DFT results

[rev-vdW-DF2] GeReS2Se2 (space group No. 156): formation energy per atom = -0.15 eV per atom
[PBEsol+SOC] TaGe (space group No. 194), under an applied pressure of 4.5 GPa: DOS at EF = 0.442 states/eV per atom
[DFT-LDA] La2ScTiO6 (space group No. 225) (remark: doubtful: it includes the strain energy of another functional's geometry): formation energy per atom = -3.66 eV per atom
[GFN1-xTB (tight binding)] W7Mo (space group P-4m2), +0.8% uniaxial strain along [001]: atomic volume = 17.9 Å^3/atom